Task: estimate the r2SCAN+rVV10 result for orthorhombic Ca4Sb3 in Pbam, No. 55.
Answer: ΔE_f -1.21 eV/atom

Task: estimate the r2SCAN+rVV10 result for rhombohedral Bi2GeTe4 in R-3m, No. 166.
Answer: avg. Bader vol. (Bi) 27.1 Å^3, avg. Bader vol. (Ge) 20.4 Å^3 and avg. Bader vol. (Te) 38.2 Å^3